amorphous indium gallium oxide (1:2 In:Ga) with one O replaced by Cl, former O site (4 × Ga, originally 1.88, 1.94, 2.03, 2.07 Å), E_F at CB edge, vs. 1/2 Cl₂ and 1/2 O₂ by HISS (remark: a learned potential made the glass; not checked against measurements; one site in one model; includes a lasting rearrangement of the glass) -> formation energy (charge +1) 4.04 eV, formation energy (charge -1) 4.39 eV
gaseous isopropoxodimethylaluminium dimer ([AlMe2(OiPr)]2), C atom (bonded to H, O and 2 C; one of 2 alike), in the isolated-molecule limit by r²SCAN+rVV10 -> bond length C-H 1.10 Å, bond length C-O 1.44 Å, bond length C-C 1.52 Å
Al/Ta co-substituted Pca2₁ Hf₀.₅Zr₀.₅O₂ (Al on 3.12% of cation sites, Ta on 3.12% of cation sites), no applied stress, one quasirandom Hf₁₅Zr₁₅AlTaO₆₄ supercell, single-domain homogeneous reversal by way of the T phase (P4_2/nmc) by DFT-LDA (remark: the same calculation in r2SCAN+rVV10 missed its lab check; real films switch at far lower fields) -> intrinsic coercive field from the path's steepest slope (forward) 12.5 MV/cm, intrinsic coercive field from the path's steepest slope (backward) 12.4 MV/cm
SiO₂ on (001) silicon (model 3), O atom (bonded to 3 Si at 1.75 to 1.82 Å; 2.1 Å from the defect's centre; 2.1 Å into the Si from the interface) at a regular Si-Si bond with added H (charge +1; 1.1 Å into the Si from the interface) in a stack by PBEsol ΔSCF on HSE06 geometries (remark: atoms' shifts narrowly missed their lab check; one small model of the interface; the named bond stays whole, and another breaks; includes this model's interface dipole) -> core-level O 1s binding-energy shift (relative to the mean line inside the amorphous SiO2 without the defect) 0.37 eV, initial-state part of the O 1s shift (relative to the mean line inside the amorphous SiO2 without the defect) 2.06 eV, final-state (screening) part of the O 1s shift (relative to the mean line inside the amorphous SiO2 without the defect) -1.69 eV
Rh, substitutional In impurity by RPBE (remark: the same calculation in PBEsol missed its lab check) -> isotropic principal value of the elastic dipole (positive if it expands the crystal) 8.9 eV
zircon-type HfSiO₄, Ge at the Hf position, charge -2, atom: O with 1 Si at 1.60 Å and 1 Hf at 2.12 Å, 2.2 Å from the defect by r²SCAN ΔSCF (remark: such values missed their lab check) -> core-level O 1s binding-energy shift (relative to the perfect crystal) -1.35 eV, initial-state part of the O 1s shift (relative to the perfect crystal) -1.20 eV, final-state (screening) part of the O 1s shift (relative to the perfect crystal) -0.15 eV
gaseous TaH2F3⁺, doublet, rearranged, cation of: trifluorodihydridotantalum by ωB97X-D3(BJ) -> shortest Ta-H distance 2.279 Å, shortest Ta-F distance 1.811 Å
ZnSe, H interstitial defect, lowest-energy configuration for each charge state by HSE (remark: not checked against measurements) -> transition level above the valence band top at a hydrostatic volume change of -1.5% (+1/-1) 1.725 eV, transition level above the valence band top at a hydrostatic volume change of +1.5% (+1/-1) 1.794 eV, transition level above the valence band top at +2% biaxial strain in the (001) plane in the most favourable orientation (+1/-1) 1.706 eV, transition level above the valence band top at -1% strain under uniaxial stress along [110] in the most favourable orientation (+1/-1) 1.702 eV, transition level above the valence band top at +1% strain under uniaxial stress along [110] in the most favourable orientation (+1/-1) 1.747 eV